First-principles data

When LaZr35 [P6/mmm, hexagonal] is calculated with r²SCAN, the bulk modulus B_0 is 94 GPa. We ran the study of a defect (r2SCAN+rVV10, against HSE06's band edges) on a H_i center in Ag2CdSnTe2Se2 [Fmm2, orthorhombic] and found that its ΔE_f of the defect at midgap under optimal growth conditions for its formation is 1.36 eV. When Ag2BeSiTe4 [I-4, tetragonal] is calculated with r²SCAN, the ion-clamped dielectric constant (r²SCAN) is 9.01. When Mg15ZnS16 [I-43m] is calculated with r²SCAN, the bulk modulus B_0 is 61 GPa. When the (001) facet of pyrophyllite dehydroxylate (Al2Si4O11) is calculated with r2SCAN+D4, the surface energy is 0.12 J/m^2. We ran r²SCAN on Fe3(BO3)2 [Pnnm] and found that its bulk modulus B_0 is 146 GPa. When LiCuMgSiS4 [I-4, tetragonal] is calculated with r²SCAN, the enthalpy of formation is -1.09 eV per atom. When the (210) facet of BeGeP2 [Pna21, orthorhombic] is calculated with r²SCAN (remark: may be polar), the surface energy is 1.06 J/m^2. When CsLaIr4Ge4 [P4/nmm, tetragonal] is calculated with r²SCAN, the enthalpy of formation is -0.60 eV per atom. We ran r2SCAN+rVV10 on Li4UO5 [I4/m, tetragonal] and found that its total magnetic moment per atom is 0.00 Bohr magnetons per atom. When the (20-3) facet of Y4Hf5N10 [C2/m, monoclinic] is calculated with r²SCAN, the WF is 2.50 eV. We ran r2SCAN, against HSE06's band edges on a Ni_Cu center in NaCuZnSiS4 [I-4, tetragonal] and found that its donor ionization energy is 2.26 eV, its defect acceptor level above the valence band edge is 2.67 eV, its deepest defect level measured from the nearest band edge is 0.85 eV, its acceptor-related emission peak energy is 2.00 eV and its classical carrier capture barrier ΔE_b is 3.83 eV. When NaTl2SbTe3 [P213, cubic] is calculated with r2SCAN+rVV10, the total magnetic moment per atom is 0.00 Bohr magnetons per atom. We ran r²SCAN on Zr4O3 [R-3m, rhombohedral] and found that its atomic volume is 15.7 Å³/atom. We ran r²SCAN on the (118) facet of Fe4Co [I4/mmm, tetragonal] and found that its WF is 4.01 eV. Measurements on CuReO4 (phase not stated) find a density of 5.7 g/cm³. We ran r2SCAN+U+rVV10 on CuReO4 (copper(I) perrhenate) [I-4, tetragonal] and found that its D_calc is 5.72 g/cm^3 and its ΔE vs. competing phases is 74 meV/atom.